Calculations on VNi2Pd (space group I4/mmm) with DFT (r2SCAN) yield a resistivity–mean free path product along the worst axis of 16.0 ×10⁻¹⁶ Ω m².
With DFT (r2SCAN), we obtain for Sc2Hf3ZrN6 (space group C2/m) a resistivity–mean free path product along the worst axis of 12.4 ×10⁻¹⁶ Ω m².
With DFT (r2SCAN), we obtain for Zr2NiAl3 (space group R-3m) a resistivity–mean free path product along the worst axis of 54.8 ×10⁻¹⁶ Ω m².
With DFT (r2SCAN), we obtain for Sr2CaPt4Sn3 (space group P-4m2) a resistivity–mean free path product along the worst axis of 32.7 ×10⁻¹⁶ Ω m².
Calculations on Sr2PdAu3Ga4 (space group P-4m2) with DFT (r2SCAN) yield a resistivity–mean free path product along the worst axis of 32.2 ×10⁻¹⁶ Ω m².
With DFT (r2SCAN), we obtain for Fe3Ni (space group Immm) a resistivity–mean free path product along the worst axis of 8.77 ×10⁻¹⁶ Ω m² and a spin polarization of the current of 62 %.
Calculations on Sc4GaC2Bi (space group P-6m2) with DFT (r2SCAN) yield a resistivity–mean free path product along the worst axis of 446 ×10⁻¹⁶ Ω m².
Calculations on Hf3Al (space group P6_3/mmc) with DFT (r2SCAN) yield a resistivity–mean free path product along the worst axis of 42.3 ×10⁻¹⁶ Ω m².
With r2SCAN+rVV10, we obtain for La6Bi5Se (space group C2/m) a resistivity–mean free path product along the worst axis of 50.0 ×10⁻¹⁶ Ω m².
Calculations on LaFeNi3Cu (space group P-6m2) with DFT (r2SCAN) yield a resistivity–mean free path product along the worst axis of 18.7 ×10⁻¹⁶ Ω m² and a spin polarization of the current of 23 %.
Calculations on PtAuZn2 (space group P4/mmm) with DFT (r2SCAN) yield a resistivity–mean free path product along the worst axis of 11.7 ×10⁻¹⁶ Ω m².
Calculations on Ca3Ni3Ge (space group Cmcm) with DFT (r2SCAN) yield a resistivity–mean free path product along the worst axis of 35.1 ×10⁻¹⁶ Ω m².
Calculations on TaV3Mo6 (space group P-1) with DFT (r2SCAN) yield a resistivity–mean free path product along the worst axis of 11.3 ×10⁻¹⁶ Ω m².
With r2SCAN+rVV10, we obtain for Ba4InI2Br (space group P2/m) a resistivity–mean free path product along the worst axis of 62.8 ×10⁻¹⁶ Ω m².
With DFT (r2SCAN), we obtain for IrCu2Zn (space group I-4m2) a resistivity–mean free path product along the worst axis of 10.0 ×10⁻¹⁶ Ω m².
Calculations on BaSr3Pt2 (space group C2/m) with r2SCAN+rVV10 yield a resistivity–mean free path product along the worst axis of 46.5 ×10⁻¹⁶ Ω m².
With DFT (r2SCAN), we obtain for BaAg4Si2 (space group Cmmm) a resistivity–mean free path product along the worst axis of 16.7 ×10⁻¹⁶ Ω m².
With r2SCAN+rVV10, we obtain for Mg2ZrN2 (space group P-3m1) a resistivity–mean free path product along the worst axis of 57.1 ×10⁻¹⁶ Ω m².
Calculations on Hf2TaNi (space group P4/mmm) with DFT (r2SCAN) yield a resistivity–mean free path product along the worst axis of 22.2 ×10⁻¹⁶ Ω m².
With DFT (r2SCAN), we obtain for Cu5ZnAl2 (space group I4_1/amd) a resistivity–mean free path product along the worst axis of 9.03 ×10⁻¹⁶ Ω m².
With DFT (r2SCAN), we obtain for BaMgIn2Al (space group I-4m2) a resistivity–mean free path product along the worst axis of 48.8 ×10⁻¹⁶ Ω m².
With DFT (r2SCAN), we obtain for PdCu5Au6 (space group Immm) a resistivity–mean free path product along the worst axis of 10.6 ×10⁻¹⁶ Ω m².
Calculations on SrMgAg2Ga (space group Imm2) with DFT (r2SCAN) yield a resistivity–mean free path product along the worst axis of 14.0 ×10⁻¹⁶ Ω m².
With DFT (r2SCAN), we obtain for TiNbMo6 (space group Amm2) a resistivity–mean free path product along the worst axis of 9.65 ×10⁻¹⁶ Ω m².